| Crystal | Space group | Method | Remark | SF, summed over both spins [Å⁻²] | vF (Fermi-surface average) [×10⁵ m/s] | Density of states at the Fermi level [states/(eV atom)] |
|---|---|---|---|---|---|---|
| cubic PdAl₂ | Fm-3m | RPBE | not checked against measurements | 38.0 | 11.1 | 0.397 |